DFT results

Ti4Pt3NiGe4 (R3m) (+3% biaxial strain in the (0001) plane) was studied in DFT (LDA), where its theoretical smallest valence-to-conduction band gap at the same k-point equals 1.039 eV.
Within LAK, In5PAs4 (Cm) (-1.5% biaxial strain in the (001) plane) is found to have a theoretical smallest valence-to-conduction band gap at the same k-point of 0.764 eV.
Ta2S5 (Pbam) was studied in DFT-PBEsol, where its theoretical smallest valence-to-conduction band gap at the same k-point equals 0.583 eV.
Within GW (G0W0 from PBEsol), GeC (P3m1) (-4.5% biaxial strain in the (0001) plane) is found to have a theoretical smallest valence-to-conduction band gap at the same k-point of 4.153 eV.
Mg3Zn5Te8 (Pmm2) (Pmm2 order with 54% unlike pairs) was studied in HSE06@PBE, where its theoretical smallest valence-to-conduction band gap at the same k-point equals 2.271 eV.
Within PBE0@PBE, wurtzite MgTe (+1.2% biaxial strain in the (0001) plane) is found to have a theoretical smallest valence-to-conduction band gap at the same k-point of 3.815 eV. Experimentally, unstrained MgTe (β, wurtzite, P63mc) has a band gap of 3.49 eV (direct).
Within DFT-HSE06, Cs4PdNiSb4 (C2/m) is found to have a theoretical smallest valence-to-conduction band gap at the same k-point of 1.415 eV.
Within GW (G0W0 from PBE), ScLuO3 (P3m1) (remark: doubtful: the result may have an error that comes from the set-up or the analysis) is found to have a theoretical smallest valence-to-conduction band gap at the same k-point of 4.563 eV.
TiSi3Ge4 (P-43m) was studied in GW (G0W0 from PBE), where its theoretical smallest valence-to-conduction band gap at the same k-point equals 0.883 eV.
chalcopyrite MgGeAs2 was studied in HSE06@PBE, where its theoretical smallest valence-to-conduction band gap at the same k-point equals 1.405 eV.
Within WC, SnSi3 (P-4m2) (+1.2% shear strain between [001] and [100]) is found to have a theoretical smallest valence-to-conduction band gap at the same k-point of 0.502 eV.
hexagonal diamond Si was studied in DFT-HSE06, where its theoretical smallest valence-to-conduction band gap at the same k-point equals 1.810 eV. When Si (Fd-3m) is measured, the smallest direct gap is 3.4 eV (300 K).